According to HSE06, a Ga vacancy near the interface of Al2O3 on GaN(0001) (3.4 Å into the GaN from interface 1, the Ga face, (0001), of GaN against Al2O3, at a site bonded to 4 N, Fermi level at the VBM of GaN, against α-Ga) (remark: one site in one model; a hybrid's energy for a metal is a doubtful reference; not checked against measurements) has a ΔH_f (q = 0) of 7.77 eV, a ΔH_f (q = -1) of 9.32 eV and a ΔH_f (q = -2) of 11.14 eV.
According to r²SCAN, molecular N2 trapped interstitially in an amorphous In/Ga/Zn oxide, In:Ga:Zn = 2:1:3 (average over void-adjacent sites, E_F = E_C, referenced to gas-phase N2) (remark: a learned potential made the glass; not checked against measurements; without dispersion) has a charged-state formation energy (q = 0) of 1.39 eV.
According to RPBE//rev-vdW-DF2, CHC adsorbed on CsCl-type RuSi(110) with Ru/Si termination (remark: the same calculation in rev-vdW-DF2 missed its lab check) has a reaction energy of formation from gaseous CH4 and gaseous H2 of 3.97 eV.
According to RPBE//rev-vdW-DF2, CH3C(O)CHC(CH)O on Si-terminated CoSi2(111) (remark: the same calculation in rev-vdW-DF2 missed its lab check) has a formation energy referenced to gas-phase CH4, H2O and H2 of 6.73 eV.
According to HSE06, V_O near the a-Al2O3/a-InGaZn4O7 interface (5.1 Å from interface 2 in a-Al2O3, coordinated by 3 Al, E_F at the a-InGaZn4O7 VBM, chemical potential referenced to O2 molecules) (remark: one site in one model; not checked against measurements) has a ΔH_f (q = +1) of 2.44 eV and a ΔH_f (q = 0) of 5.90 eV.
At the r2SCAN+rVV10//rev-vdW-DF2 level, cyclo-CH2CHCHCHCHCH_ads at the N/Ti-terminated TiN(100) surface (remark: the same calculation in rev-vdW-DF2 missed its lab check) shows a reaction energy of formation from gaseous CH4 and gaseous H2 of 6.32 eV.
According to HSE06, interstitial H near the interface of nitrided SiO2 on 4H-SiC(11-20) (5.3 Å into the 4H-SiC from interface 2, bonded to 1 C + 1 Si at charge +1, bonded to 4 Si at charge -1, Fermi level at the VBM of 4H-SiC, against H2 molecules) (remark: one site in one model; not checked against measurements) has a ΔH_f (q = +1) of 0.57 eV and a ΔH_f (q = 0) of 2.99 eV.
According to HSE06 (relaxed in HSE06), O at an interstitial site in amorphous In-Ga-Zn oxide (In:Ga:Zn = 1:3:2 at. ratio) (site of a peroxide dumbbell at defect charge 0, one O lying 1.89 Å from Ga and 2.13 Å from In, its partner 1.93 Å from Ga and 2.55 Å from In, Fermi level at E_C, half of one O2 molecule as reference) (remark: a learned potential made the glass; not checked against measurements, and a related check on crystals missed; one site in one model) has a charged-state formation energy (q = 0) of 1.08 eV, a charged-state formation energy (q = -1) of 0.36 eV and a charged-state formation energy (q = -2) of -1.39 eV.
According to RPBE//rev-vdW-DF2, Rh(cyclo[C(CHCH3)CHCHCHCH])(CO)2 on Rh(111) (remark: the same calculation in rev-vdW-DF2 missed its lab check; a ligand is bound by another atom than usual; some starts fell apart, so it may be short-lived) has a reaction energy to form it from solid rhodium and gaseous CH4, H2O and H2 of 11.17 eV.
At the optB88-vdW//rev-vdW-DF2 level, O* on Ru(0001) at an acac* precoverage of 2.5 nm⁻² (1.59 nm² cell, acac: acetylacetonate) (remark: the same calculation in rev-vdW-DF2 missed its lab check on clean surfaces) shows a reaction energy of formation from gaseous H2O and gaseous H2 of -0.69 eV.
At the RPBE//rev-vdW-DF2 level, MoBr2(ads) on β-Mo2N(001) (Mo/N-term.) (remark: the same calculation in rev-vdW-DF2 missed its lab check) shows a ΔE_f (vs. Mo(s), HBr(g), H2(g)) of -1.90 eV.
According to rev-vdW-DF2, the CHC adsorbate on the Co/Si-terminated CoSi(100) slab with a pre-existing Si adlayer of 13.7 atoms nm⁻² (slab cell with a surface area of 1.17 nm²) (remark: this method missed its lab check on clean surfaces) has a reaction energy of formation from gaseous CH4 and gaseous H2 of 3.10 eV and a change in adsorption energy relative to the clean surface (positive = weaker binding) of -0.16 eV.
According to r²SCAN, oxygen interstitial in a-InGaZnO4 (at a site where it rests at charge 0 as a peroxide ion, with O bonded to Ga at 1.88 Å, Zn at 1.98 Å, and O bonded to Zn at 2.02 Å, In at 2.45 Å, Fermi level at the conduction band minimum, against ½O2) (remark: a learned potential made the glass; not checked against measurements, and a related check on crystals missed; one site in one model; includes a lasting rearrangement of the glass) has a charged-state formation energy (q = -2) of -1.21 eV.
According to HSE06, the peroxide state of self-trapped holes (charge +2) in amorphous Ga-Zn oxide with cation ratio Ga:Zn = 1:1 (on atoms within a few Å of an O site at the top of the valence band, originally bonded to Zn at 1.86 Å, Ga at 1.97 Å, Zn at 2.01 Å, Zn at 2.01 Å, Fermi level at the conduction band minimum, against the perfect film) (remark: a learned potential made the glass; not checked against measurements, and a related check on crystals missed; one site in one model) has a charged-state formation energy (q = +2) of 3.59 eV.
At the RPBE//rev-vdW-DF2 level, adsorbed cyclo[CCH2CCHCHCHCHCH] on the Si-terminated PtSi(011) surface (axes b < a < c) (remark: the same calculation in rev-vdW-DF2 missed its lab check) shows a reaction energy of formation from gaseous CH4 and gaseous H2 of 10.86 eV.
According to HISS, a-InGaZnO (In:Ga:Zn = 2:1:2) with one O atom replaced by F (Fermi level at E_c, reference states 1/2 F2 and 1/2 O2, first shell of the O site before defect formation: Zn 1.88 Å, Ga 2.07 Å, In 2.16 Å, In 2.34 Å) (remark: a learned potential made the glass; not checked against measurements; one site in one model) has a charged-state formation energy (q = +1) of -0.83 eV and a charged-state formation energy (q = -1) of -0.40 eV.
At the r2SCAN+rVV10//rev-vdW-DF2 level, adsorbed CH on tetragonal MoSi2(112) (Si termination, Si precoverage 7.3 nm⁻²) (slab cell with a surface area of 1.24 nm²) (remark: the same calculation in rev-vdW-DF2 missed its lab check on clean surfaces; the search may have missed a lower arrangement of the layer) shows a reaction energy of formation from gaseous CH4 and gaseous H2 of 1.19 eV.
According to r²SCAN, a neutral C vacancy in TaC [Fm-3m] (rich limits set by the pure elements or spontaneous vacancies, ignoring other compounds) (remark: not checked against measurements) has an energy of formation at Ta-rich chemical potentials of 0.00 eV and an energy of formation at C-rich chemical potentials of 0.63 eV.
At the rev-vdW-DF2 level, CH3NH adsorbed on Si-terminated TaSi2(10-12) (remark: this method missed its lab check) shows a formation energy referenced to gas-phase CH4, NH3 and H2 of -0.39 eV.
At the HSE06 level, N on O's site in amorphous In-Ga oxide (In:Ga = 3:1) (mean over 6 sites with 3 In + 1 Ga around the defect's anion, Fermi level at the conduction band minimum, against ½N2 and ½O2) (remark: a learned potential made the glass; not checked against measurements, and a related check on crystals missed) shows a charged-state formation energy (q = -1) of 3.96 eV.
At the HSE06 level, oxygen vacancy near the a-SiO2/a-InGaZnO4 interface (model 2) (z = 1.3 Å into a-InGaZnO4 (z = 0 at interface 2), bonding neighbors: 2 In, 1 Zn, E_F = 0 at the a-InGaZnO4 VBM, O2 molecules as chemical potential reference) (remark: one site in one model; a lower structure may be missing; not checked against measurements) shows a ΔH_f (q = +2) of -2.24 eV.
According to HISS, V_O near the a-Al2O3/a-In3GaZn2O8 interface (mixed Al/Zn coordination (2 Al, 2 Zn), 0.4 Å inside a-Al2O3 from interface 2, E_F at the top of the a-In3GaZn2O8 valence band, μ set by molecular O2) (remark: one site in one model; not checked against measurements) has a ΔH_f (q = +1) of 3.00 eV and a ΔH_f (q = 0) of 5.77 eV.
According to rev-vdW-DF2, C2 on Al-terminated RuAl(100) (remark: this method missed its lab check) has a reaction energy of formation from gaseous CH4 and gaseous H2 of 3.93 eV.
At the HISS level, interstitial H near the interface of amorphous Al2O3 on amorphous InGa3Zn2O8 (5.7 Å into the amorphous Al2O3 from interface 2, bonded to 1 O at charge +1, bonded to 2 Al at charge -1, Fermi level at the VBM of amorphous InGa3Zn2O8, against H2 molecules) (remark: one site in one model; not checked against measurements) shows a ΔH_f (q = +1) of -3.80 eV and a ΔH_f (q = 0) of 2.50 eV.